RPBE//r2SCAN+rVV10 gives the etch step *AlCl + *Cl → AlCl2(g) (the Al is an adatom, and takes Cl from the terrace) on NiAl(110) bearing 4.3 Cl per nm² on the terrace (cell area 0.92 nm²) (remark: not checked against measurements; a higher saddle may lie on the way) an E_act of 0.04 eV and a reverse activation barrier relative to the adsorbed products of 0.56 eV.